First-principles data

formula & system & theory & remark & formation energy at the electrode's Fermi level (against O2 molecules) [eV] \\
\hline
O interstitial in an amorphous HfO2 stack between TiN(111) electrodes with 5.2 nm⁻² excess O & d = 1.3 Å from the electrode's outermost plane, interface 2, 8.6×10¹³ cm^-2 & LAK & one site in one model; the defect moves or rebonds away from this site; includes a wider rearrangement of the stack; not checked against measurements & -6.76 \\